Simulation summary

1. Ca2ZrCu4 (R-3m): linear response in PBEsol electron-phonon coupling parameter λ_el-ph 0.47
2. cobalt(II) telluride (CoTe) (P6_3/mmc): linear response in PBEsol electron-phonon coupling parameter λ_el-ph 0.36
3. ZrIrPtCu (Pmmm): linear response in PBEsol electron-phonon coupling parameter λ_el-ph 0.10
4. Ti2MoZn (Fm-3m): linear response in PBEsol electron-phonon coupling parameter λ_el-ph 0.79
5. Ti3N (P6_322): linear response in PBEsol electron-phonon coupling parameter λ_el-ph 0.22